Computed values

α-Ga2O3 (R-3c) containing 1.3×10²¹ cm⁻³ substitutional Ti on Ga sites (3.12% site fraction), periodic array of neutral dopants, at the undoped r2SCAN lattice, site symmetry 1, no spin-orbit coupling / HSE06 on r2SCAN geometries (remark: not checked against measurements; another form is close in energy, and other methods may prefer it) / calculated mean energy of the majority-spin in-gap impurity band above the valence band maximum: 3.36 eV / calculated lower edge of the majority-spin in-gap impurity band relative to the VBM: 3.36 eV / calculated energy from the top of the valence band to the top of the majority-spin impurity band within the bandgap: 3.37 eV / fractional occupancy f of the majority-spin impurity band within the gap: 100 % / fraction of the majority-spin in-gap impurity band localized on Ti: 86 % / contribution of the atoms neighboring Ti to the majority-spin in-gap impurity band: 8 %
F-43m phase of GaP with O-for-P substitution at 6.25% of the P positions (doping level 1.5×10²¹ cm⁻³), periodic array of neutral dopants, at the undoped r2SCAN lattice, no spin-orbit coupling / HSE06 on r2SCAN geometries (remark: not checked against measurements) / calculated mean energy of the majority-spin in-gap impurity band above the valence band maximum: 1.60 eV / calculated lower edge of the majority-spin in-gap impurity band relative to the VBM: 0.94 eV / calculated energy from the top of the valence band to the top of the majority-spin impurity band within the bandgap: 1.76 eV / fractional occupancy f of the majority-spin impurity band within the gap: 75 % / fraction of the majority-spin in-gap impurity band localized on O: 9 % / contribution of the atoms neighboring O to the majority-spin in-gap impurity band: 40 %